Calculated properties

Crystal & System & Functional & Remark & Activation energy from the adsorbed state [eV] & TS energy vs. separated reactants [eV] & Reverse barrier from the adsorbed products [eV] & Overall reaction barrier, maximum energy rise from any state to a subsequent state, including product desorption [eV] \\
\hline
α-cristobalite SiO2(101) terminated by 4.9 non-geminal single silanol groups per nm² & reaction O-Mo(NtBu)2(NMe2)* + H2O + H2O → O-Mo(NtBu)2(OH)* + HNMe2 + H2O (co-reactant's ligand exchange; following O-H* + Mo(NtBu)2(NMe2)2 → O-Mo(NtBu)2(NMe2)* + HNMe2; the grafted Mo is bonded to one O of the surface), lateral cell area of 1.63 nm² & r2SCAN+rVV10 & this method missed its lab check on barriers & 0.04 & -0.77 & 0.72 & 1.70 \\